compound & space group & case & theory & remark & result \\
\hline
In2Te & Cmcm & - & rev-vdW-DF2 & - & electronic density of states near the Fermi level (within about 0.2 eV) 0.444 states/eV per atom \\
D022 TaPd3 & I4/mmm & at 5 GPa & r2SCAN-L & - & electronic density of states near the Fermi level (within about 0.2 eV) 0.360 states/eV per atom; average vF 5.314 10⁵ m/s \\
VMn3 & Pm-3m & - & MS-B86bl & - & electronic density of states near the Fermi level (within about 0.2 eV) 1.371 states/eV per atom; average vF 3.586 10⁵ m/s \\
Ti2WAl2 & C2/m & pressure: 5 GPa & DFT (r2SCAN) & - & electronic density of states near the Fermi level (within about 0.2 eV) 0.641 states/eV per atom \\
CoAuAl & F-43m & - & PBEsol+SOC & not the ground state & electronic density of states near the Fermi level (within about 0.2 eV) 1.750 states/eV per atom; maximum atom-resolved spin moment 1.490 Bohr magnetons; maximum absolute site-resolved orbital moment m_orb 0.207 Bohr magnetons \\
Cu4AgAl5 & P4/mmm & +2.4% [110] uniaxial strain & hybrid DFT (HSE06) & - & electronic density of states near the Fermi level (within about 0.2 eV) 0.258 states/eV per atom; longitudinal stress in uniaxial tension (+) or compression (−) 3.295 GPa \\
ScWRu & Imma & - & DFT (r2SCAN) & - & electronic density of states near the Fermi level (within about 0.2 eV) 0.721 states/eV per atom \\
PtSi2 & C2/m & - & DFT (r2SCAN) & - & electronic density of states near the Fermi level (within about 0.2 eV) 0.183 states/eV per atom \\
Pd3Cu2In2 & R-3m & +1% biaxial strain in the (0001) plane & DFT (r2SCAN) & - & electronic density of states near the Fermi level (within about 0.2 eV) 0.344 states/eV per atom; strain-induced change in total energy 2.655 meV/atom; mean biaxial stress (tension positive) 2.667 GPa \\
VBr2Cl & Ama2 & - & rVV10 & - & electronic density of states near the Fermi level (within about 0.2 eV) 0.696 states/eV per atom; spin polarization ratio near the Fermi energy 98.89 %; maximum atom-resolved spin moment 1.815 Bohr magnetons \\
Ce2FeGe4 & Amm2 & +1% [100] uniaxial strain & DFT (PBEsol) & - & electronic density of states near the Fermi level (within about 0.2 eV) 1.501 states/eV per atom; spin polarization ratio near the Fermi energy -21.38 %; maximum atom-resolved spin moment 0.933 Bohr magnetons; strain-induced change in total energy 0.995 meV/atom; longitudinal stress in uniaxial tension (+) or compression (−) 1.605 GPa \\
TaTiMoPd & P4mm & fixed HfTiMoPd cell & mBEEF & - & electronic density of states near the Fermi level (within about 0.2 eV) 0.754 states/eV per atom; average vF 3.554 10⁵ m/s \\
BaAgZn6 & P4/mmm & - & DFT (r2SCAN) & - & electronic density of states near the Fermi level (within about 0.2 eV) 0.453 states/eV per atom \\
FeInF6 & R-3m & - & optPBE-vdW & not the ground state & electronic density of states near the Fermi level (within about 0.2 eV) 0.137 states/eV per atom; spin polarization ratio near the Fermi energy 90.69 %; maximum atom-resolved spin moment 4.072 Bohr magnetons \\
ZrSnSe2Te2 & P-3m1 & biaxially strained by +3% in the (0001) plane & r2SCAN+rVV10 & - & electronic density of states near the Fermi level (within about 0.2 eV) 0.191 states/eV per atom \\
Pt3Ni3Mg2 & Pmmm & fixed Pt3Ni3Zn2 cell & DFT (PBEsol) & - & electronic density of states near the Fermi level (within about 0.2 eV) 0.972 states/eV per atom; spin polarization ratio near the Fermi energy -12.55 %; VRH shear modulus G 89.26 GPa; Hill-averaged Young's modulus 235.5 GPa; maximum atom-resolved spin moment 0.488 Bohr magnetons; VRH Poisson's ratio 0.319 \\